r²SCAN with HSE06 band edges predicts that YS on Ga2AsP(001) (remark: this method failed its lab check) has an n-type Schottky barrier of 1.52 eV and a p-type Schottky barrier of 0.29 eV.
dielectric-dependent PBE0 predicts that the a-Si0.8B0.2O0.76N0.76/GaN insulator-semiconductor interface (remark: a learned potential made the glass) has a calculated band gap of the dielectric of 6.696 eV.